We ran PBEsol on Ga3N2Sb [P3m1, no. 156] and found that its calculated density is 6.370 g/cc, its average nearest-neighbor distance is 2.172 Å, its cell parameter a is 3.167 Å, its lattice constant c is 21.55 Å and its average nearest-neighbor distance at the 4-coordinate N site is 1.947 Å.